Computed values

tetragonal Ir$_2$Co intermetallic (space group I4/mmm, #139) was studied in DFT-HSE06, where its density of states within about 0.2 eV of the Fermi energy equals 0.554 states/eV per atom, its degree of spin polarisation around E$_F$ equals 9.69 % and its largest atomic spin magnetic moment equals 2.220 Bohr magnetons.
Within DFT-HSE06, cubic BaNiSb (barium nickel antimonide) (space group P2$_1$3, #198) (remark: doubtful: it includes the strain energy of another functional's geometry) is found to have a formation energy from the elements of -0.7 eV per atom.
A (100)-oriented surface of tetragonal SrPdZnGe$_2$ (strontium palladium zinc germanide) (space group I-4m2, #119) (6.4 Å thick layer) was studied in DFT-PBEsol (remark: doubtful), where its density of states within about 0.2 eV of the Fermi energy equals 0.513 states/eV per atom.
monoclinic HfTiSnSe$_3$S$_3$ (space group Cm, #8) was studied in mBJ, where its calculated band gap E$_g$ equals 0.8 eV.
The (110) surface of VW2Cr3 (space group P4/mmm) (8.4 Å film) was studied in vdW-DF-cx, where its density of states within about 0.2 eV of the Fermi energy equals 0.913 states/eV per atom.
A Zn-for-Al substitution in tetragonal Sr$_2$FeAlO$_6$ (strontium iron aluminum oxide) (space group P4/mmm, #123) (1/4 substitution) was studied in DFT-r2SCAN, where its substitution energy E$_{sub}$ equals 6.1 eV.
Within AM05, an Ag-for-Pd substitution in tetragonal FeCoPd$_2$P$_2$ (iron cobalt palladium phosphide) (space group P-4m2, #115) (1/8 substitution) is found to have a density of states within about 0.4 eV of the Fermi energy of 0.541 states/eV per atom.
Within DFT-r2SCAN, a (100)-oriented surface of tetragonal FeCoPt$_2$ intermetallic (space group I4/mmm, #139) (3.8 Å thick layer) is found to have a density of states within about 0.2 eV of the Fermi energy of 0.591 states/eV per atom, a degree of spin polarisation around E$_F$ of -48.96 % and a largest atomic spin magnetic moment of 3.333 Bohr magnetons.
A (100)-oriented surface of tetragonal Pt$_8$In intermetallic (space group I4/mmm, #139) (8.4 Å thick layer) was studied in DFT-HSE06, where its density of states within about 0.2 eV of the Fermi energy equals 0.792 states/eV per atom.
Within DFT-HSE06, a slab model of the (110) surface of Zr$_3$RuO (zirconium ruthenium oxide) (film thickness ~9 Å, plane indexed on the ordered lattice, Hf replacing the outermost Zr atoms) is found to have a calculated band gap E$_g$ of 0.0 eV.
Within CAM-B3LYP, an I-for-Te substitution (6-fold site) in rhombohedral Te$_4$O$_9$ (space group R-3, #148) (1/8 substitution) (remark: doubtful) is found to have a calculated max. energy gap near E$_F$ of 3.443 eV.
An Al-for-Hg substitution (next to 1 Cl and 1 P) in monoclinic Hg$_2$PCl$_2$ (space group C2/m, #12) (1/12 substitution) was studied in DFT-r2SCAN, where its lattice parameter a equals 8.817 Å, its b-axis lattice constant equals 8.248 Å, its cell parameter along the c axis equals 7.584 Å, its mean dopant–neighbour distance over the 2 closest atoms equals 2.150 Å and its volumetric strain based on volume per atom equals 2.259 %.
Ti substituting for Fe in FeSn2 (space group I4/mcm) (1 in 8) was studied in DFT-PBEsol (remark: not the ground state), where its density of states within about 0.4 eV of the Fermi energy equals 0.655 states/eV per atom, its degree of spin polarisation around E$_F$ equals -29.76 %, its total spin magnetic moment of the cell equals 9.814 Bohr magnetons and its largest atomic spin magnetic moment equals 1.878 Bohr magnetons.
Within DFT-HSE06, the (101) surface of Rb2TeCl2Br4 (space group I4/m) (12.2 Å film) is found to have an E$_{vac}$ − E$_{CBM}$ of 3.5 eV.
A Mn-for-Hf substitution in tetragonal HfCu$_2$ intermetallic (space group I4/mmm, #139) (1/9 substitution) was studied in MACE-MPA-0 (machine-learned potential), where its substitution energy E$_{sub}$ equals 0.9 eV.
trigonal Ag$_3$O (silver oxide) (space group P-31m, #162) was studied in r2SCAN+D4, where its density of states within about 0.4 eV of the Fermi energy equals 0.163 states/eV per atom.